Calculated properties

Q: What does r2SCAN meta-GGA give for La4Rh3Au (Pmm2)?
A: The states at Fermi level with spin-orbit coupling is 0.57 per eV per atom.